Simulation summary

We ran r2SCAN meta-GGA on LiCe₃S₄ (space group #221) and found that its minimum Ce–S interatomic distance is 2.87 Å and its minimum Li–S interatomic distance is 2.87 Å.
We ran r2SCAN meta-GGA on La₂PtGa₇ (space group #99) and found that its minimum Pt–Ga interatomic distance is 2.46 Å, its NN Ga–Ga separation is 2.48 Å and its minimum La–Ga interatomic distance is 3.28 Å.
We ran r2SCAN meta-GGA on Ti2AgGa3 (space group Imm2) and found that its NN Ga–Ga separation is 2.48 Å, its minimum Ag–Ga interatomic distance is 2.50 Å and its minimum Ti–Ga interatomic distance is 2.87 Å.
When K₂TlCuBr₅ (space group #36) is calculated with r²SCAN+U+rVV10, the minimum Cu–Br interatomic distance is 2.39 Å, the minimum Tl–Br interatomic distance is 2.91 Å and the minimum K–Br interatomic distance is 3.23 Å.
When ScPdIn₅ (space group #123) is calculated with r2SCAN meta-GGA, the minimum Pd–In interatomic distance is 2.78 Å, the NN In–In separation is 3.04 Å and the minimum Sc–In interatomic distance is 3.13 Å.
When Cd₂VCl₆ (space group #148) is calculated with r²SCAN+U+rVV10, the minimum V–Cl interatomic distance is 2.49 Å and the minimum Cd–Cl interatomic distance is 2.56 Å.
We ran r²SCAN+rVV10 on chromium disulfide (CrS₂) (space group #166) and found that its minimum Cr–S interatomic distance is 2.36 Å.
When CuTeSe₂ (space group #8) is calculated with r²SCAN+rVV10, the minimum Cu–Se interatomic distance is 2.35 Å and the minimum Te–Se interatomic distance is 2.50 Å.
We ran r²SCAN+U on FrNi(SeO₄)₂ (space group #2) and found that its minimum Se–O interatomic distance is 1.63 Å, its minimum Ni–O interatomic distance is 1.90 Å and its minimum Fr–O interatomic distance is 3.16 Å.
We ran r²SCAN+rVV10 on strontium monofluoride (SrF) (space group #129) and found that its minimum Sr–F interatomic distance is 2.49 Å.
When Fe₃Pt (space group #166) is calculated with r2SCAN meta-GGA, the NN Fe–Fe separation is 2.55 Å and the minimum Fe–Pt interatomic distance is 2.55 Å.
When C6H10N3O11P2Tb (space group C2/c) is calculated with r²SCAN+rVV10, the minimum Tb–O interatomic distance is 2.26 Å.
When HfVRh₆ (space group #123) is calculated with r2SCAN meta-GGA, the NN Rh–Rh separation is 2.63 Å, the minimum V–Rh interatomic distance is 2.67 Å and the minimum Hf–Rh interatomic distance is 2.73 Å.
We ran r2SCAN meta-GGA on LaYAu4 (space group C2/m) and found that its NN Au–Au separation is 2.93 Å, its minimum Y–Au interatomic distance is 3.00 Å and its minimum La–Au interatomic distance is 3.16 Å.
We ran r2SCAN meta-GGA on LiAgCl2 (space group I-42d) and found that its minimum Li–Cl interatomic distance is 2.36 Å and its minimum Ag–Cl interatomic distance is 2.60 Å.
When Ta2V3Ni (space group R-3m) is calculated with r2SCAN meta-GGA, the NN V–V separation is 2.45 Å, the minimum V–Ni interatomic distance is 2.51 Å and the minimum Ta–Ni interatomic distance is 2.87 Å.